{"formula": "bilayer 3R-MoS2 with stacking sequence AbA-BcB from bottom to top", "case": "at +1% biaxial strain, sites lettered from the bottom, anions in capitals", "xc": "optB86b-vdW", "remark": "not checked against measurements; sensitive to the choice of valence shells", "interlayer spacing between the facing atomic planes [Å]": 3.021}